* gas-phase reaction GaH2(NMe2) → GaH2 + NMe2: a collision-limit estimate on r²SCAN-D4//PBE0-D3(BJ) (remark: not checked against measurements) upper-limit estimate of log10(k$_{∞}$ / s⁻¹) at T = 200 °C -15.8, upper-limit estimate of log10(k$_{∞}$ / s⁻¹) at T = 300 °C -9.7, upper-limit estimate of log10(k$_{∞}$ / s⁻¹) at T = 400 °C -5.5
* gas-phase reaction Si(allyl)F3 → SiF3 + allyl: a collision-limit estimate on r²SCAN-D4//PBE0-D3(BJ) (remark: not checked against measurements) upper-limit estimate of log10(k$_{∞}$ / s⁻¹) at T = 200 °C -16.0, upper-limit estimate of log10(k$_{∞}$ / s⁻¹) at T = 300 °C -10.0, upper-limit estimate of log10(k$_{∞}$ / s⁻¹) at T = 400 °C -5.7
* gas-phase reaction SbH2(iBu) → SbH2 + iBu: a collision-limit estimate on ωB97M-V//PBE0-D3(BJ) (remark: not checked against measurements) upper-limit estimate of log10(k$_{∞}$ / s⁻¹) at T = 200 °C -6.1, upper-limit estimate of log10(k$_{∞}$ / s⁻¹) at T = 300 °C -1.7, upper-limit estimate of log10(k$_{∞}$ / s⁻¹) at T = 400 °C 1.3
* gas-phase reaction [W(NH2)5]2 → 2 W(NH2)5: a collision-limit estimate on ωB97M(2)//PBE0-D3(BJ) (remark: not checked against measurements; a ground state's spin is unsure) upper-limit estimate of log10(k$_{∞}$ / s⁻¹) at T = 200 °C 12.2
* the gas-phase reaction Ru(cod)(CO)3 → Ru(cod)(CO)2 + CO, cod: 1,5-cyclooctadiene: a collision-limit estimate on ωB97M-V//PBE0-D3(BJ) (remark: not checked against measurements) upper-limit estimate of log10(k$_{∞}$ / s⁻¹) at T = 200 °C 3.0, upper-limit estimate of log10(k$_{∞}$ / s⁻¹) at T = 300 °C 5.6, upper-limit estimate of log10(k$_{∞}$ / s⁻¹) at T = 400 °C 7.4
* gas-phase reaction ZnCl(OtBu) → Zn(OtBu) + Cl: a collision-limit estimate on CCSD(T)//PBE0-D3(BJ) (remark: not checked against measurements) upper-limit estimate of log10(k$_{∞}$ / s⁻¹) at T = 200 °C -31.7, upper-limit estimate of log10(k$_{∞}$ / s⁻¹) at T = 300 °C -23.2, upper-limit estimate of log10(k$_{∞}$ / s⁻¹) at T = 400 °C -17.3
* gas-phase reaction ZnH → Zn + H: a collision-limit estimate on CCSD(T)//PBE0-D3(BJ) (remark: not checked against measurements) upper-limit estimate of log10(k$_{∞}$ / s⁻¹) at T = 200 °C 4.8, upper-limit estimate of log10(k$_{∞}$ / s⁻¹) at T = 300 °C 6.5, upper-limit estimate of log10(k$_{∞}$ / s⁻¹) at T = 400 °C 7.7
* the gas-phase reaction BiMe2(iBu) → BiMe2 + iBu: a collision-limit estimate on ωB97M-V//PBE0-D3(BJ) (remark: not checked against measurements) upper-limit estimate of log10(k$_{∞}$ / s⁻¹) at T = 200 °C -2.7, upper-limit estimate of log10(k$_{∞}$ / s⁻¹) at T = 300 °C 1.2, upper-limit estimate of log10(k$_{∞}$ / s⁻¹) at T = 400 °C 4.0
* gas-phase reaction HfCl3(StBu) → HfCl3 + StBu: a collision-limit estimate on PBE0-D3(BJ) (remark: not checked against measurements) upper-limit estimate of log10(k$_{∞}$ / s⁻¹) at T = 200 °C -22.2, upper-limit estimate of log10(k$_{∞}$ / s⁻¹) at T = 300 °C -15.0, upper-limit estimate of log10(k$_{∞}$ / s⁻¹) at T = 400 °C -9.9
* gas-phase reaction GaMe2(Me-amd) → GaMe(Me-amd) + Me, Me-amd: N,N'-dimethylacetamidinato: a collision-limit estimate on PBE0-D3(BJ) (remark: not checked against measurements) upper-limit estimate of log10(k$_{∞}$ / s⁻¹) at T = 200 °C -16.2, upper-limit estimate of log10(k$_{∞}$ / s⁻¹) at T = 300 °C -10.2, upper-limit estimate of log10(k$_{∞}$ / s⁻¹) at T = 400 °C -5.9
* the gas-phase reaction [Re(CO)5]2 → 2 Re(CO)5: a collision-limit estimate on CCSD(T)//PBE0-D3(BJ) (remark: not checked against measurements; the dimer is a loose pair) upper-limit estimate of log10(k$_{∞}$ / s⁻¹) at T = 200 °C -7.8, upper-limit estimate of log10(k$_{∞}$ / s⁻¹) at T = 300 °C -2.8, upper-limit estimate of log10(k$_{∞}$ / s⁻¹) at T = 400 °C 0.8
* gas-phase reaction NiMe2(tmeda) → NiMe(tmeda) + Me, tmeda: tetramethylethylenediamine: a collision-limit estimate on ωB97M(2)//PBE0-D3(BJ) (remark: not checked against measurements; far from the other functionals) upper-limit estimate of log10(k$_{∞}$ / s⁻¹) at T = 200 °C -7.8, upper-limit estimate of log10(k$_{∞}$ / s⁻¹) at T = 300 °C -3.0, upper-limit estimate of log10(k$_{∞}$ / s⁻¹) at T = 400 °C 0.4
* the gas-phase reaction Mo(CO)5(PMe3) → Mo(CO)5 + PMe3: a collision-limit estimate on CCSD(T)//PBE0-D3(BJ) (remark: not checked against measurements) upper-limit estimate of log10(k$_{∞}$ / s⁻¹) at T = 200 °C -3.9, upper-limit estimate of log10(k$_{∞}$ / s⁻¹) at T = 300 °C -0.1, upper-limit estimate of log10(k$_{∞}$ / s⁻¹) at T = 400 °C 2.6
* gas-phase reaction Hf(OMe)4(NMe3) → Hf(OMe)4 + NMe3: a collision-limit estimate on ωB97M-V//PBE0-D3(BJ) (remark: not checked against measurements) upper-limit estimate of log10(k$_{∞}$ / s⁻¹) at T = 200 °C 9.9, upper-limit estimate of log10(k$_{∞}$ / s⁻¹) at T = 300 °C 11.3, upper-limit estimate of log10(k$_{∞}$ / s⁻¹) at T = 400 °C 12.3
* gas-phase reaction TaCl(NH2)4 → Ta(NH2)4 + Cl: a collision-limit estimate on ωB97M-V//PBE0-D3(BJ) (remark: not checked against measurements) upper-limit estimate of log10(k$_{∞}$ / s⁻¹) at T = 200 °C -30.0, upper-limit estimate of log10(k$_{∞}$ / s⁻¹) at T = 300 °C -21.8, upper-limit estimate of log10(k$_{∞}$ / s⁻¹) at T = 400 °C -16.1
* gas-phase reaction SiMe3(iPr-amd) → SiMe3 + iPr-amd, iPr-amd: N,N'-diisopropylacetamidinato: a collision-limit estimate on PBE0-D3(BJ) (remark: not checked against measurements) upper-limit estimate of log10(k$_{∞}$ / s⁻¹) at T = 200 °C -19.3, upper-limit estimate of log10(k$_{∞}$ / s⁻¹) at T = 300 °C -12.3, upper-limit estimate of log10(k$_{∞}$ / s⁻¹) at T = 400 °C -7.4
* the gas-phase reaction SiMe3(SiH3) → SiMe2(SiH3) + Me: a collision-limit estimate on r²SCAN-D4//PBE0-D3(BJ) (remark: not checked against measurements) upper-limit estimate of log10(k$_{∞}$ / s⁻¹) at T = 200 °C -18.4, upper-limit estimate of log10(k$_{∞}$ / s⁻¹) at T = 300 °C -11.9, upper-limit estimate of log10(k$_{∞}$ / s⁻¹) at T = 400 °C -7.3
* the gas-phase reaction Sn(acnac)2 → Sn(acnac) + acnac, acnac: 4-methylamino-3-penten-2-onato: a collision-limit estimate on r²SCAN-D4//PBE0-D3(BJ) (remark: not checked against measurements) upper-limit estimate of log10(k$_{∞}$ / s⁻¹) at T = 200 °C -12.3, upper-limit estimate of log10(k$_{∞}$ / s⁻¹) at T = 300 °C -6.4, upper-limit estimate of log10(k$_{∞}$ / s⁻¹) at T = 400 °C -2.3
* the gas-phase reaction [AlH2(NEt2)]2 → 2 AlH2(NEt2): a collision-limit estimate on ωB97M(2)//PBE0-D3(BJ) (remark: not checked against measurements) upper-limit estimate of log10(k$_{∞}$ / s⁻¹) at T = 200 °C -4.9, upper-limit estimate of log10(k$_{∞}$ / s⁻¹) at T = 300 °C -0.4, upper-limit estimate of log10(k$_{∞}$ / s⁻¹) at T = 400 °C 2.6
* the gas-phase reaction NbH5 → NbH4 + H: a collision-limit estimate on r²SCAN-D4//PBE0-D3(BJ) (remark: not checked against measurements) upper-limit estimate of log10(k$_{∞}$ / s⁻¹) at T = 200 °C -10.1, upper-limit estimate of log10(k$_{∞}$ / s⁻¹) at T = 300 °C -5.6, upper-limit estimate of log10(k$_{∞}$ / s⁻¹) at T = 400 °C -2.4
* gas-phase reaction GaHF2 → GaHF + F: a collision-limit estimate on r²SCAN-D4//PBE0-D3(BJ) (remark: not checked against measurements) upper-limit estimate of log10(k$_{∞}$ / s⁻¹) at T = 200 °C -40.5, upper-limit estimate of log10(k$_{∞}$ / s⁻¹) at T = 300 °C -30.4, upper-limit estimate of log10(k$_{∞}$ / s⁻¹) at T = 400 °C -23.4
* gas-phase reaction Ba(NMe2)2 → Ba(NMe2) + NMe2: a collision-limit estimate on r²SCAN-D4//PBE0-D3(BJ) (remark: not checked against measurements) upper-limit estimate of log10(k$_{∞}$ / s⁻¹) at T = 200 °C -7.9, upper-limit estimate of log10(k$_{∞}$ / s⁻¹) at T = 300 °C -3.2, upper-limit estimate of log10(k$_{∞}$ / s⁻¹) at T = 400 °C 0.1
* gas-phase reaction Hf(NHEt)(NMe2)3 → Hf(NMe2)3 + NHEt: a collision-limit estimate on ωB97M-V//PBE0-D3(BJ) (remark: not checked against measurements) upper-limit estimate of log10(k$_{∞}$ / s⁻¹) at T = 200 °C -27.0, upper-limit estimate of log10(k$_{∞}$ / s⁻¹) at T = 300 °C -18.9, upper-limit estimate of log10(k$_{∞}$ / s⁻¹) at T = 400 °C -13.2
* gas-phase reaction MnCl(CO)5 → MnCl(CO)4 + CO: a collision-limit estimate on r²SCAN-D4//PBE0-D3(BJ) (remark: not checked against measurements) upper-limit estimate of log10(k$_{∞}$ / s⁻¹) at T = 200 °C 4.6, upper-limit estimate of log10(k$_{∞}$ / s⁻¹) at T = 300 °C 7.1, upper-limit estimate of log10(k$_{∞}$ / s⁻¹) at T = 400 °C 8.7